DFT results

Compound, Space group, Case, Theory, Remark, Calculated electronic band gap [eV]
TiSnS4, C2/m, "sheet, 1 layer", PBE+D3(BJ), doubtful: the gap is so narrow that the bands may be crossed or inverted, 0.05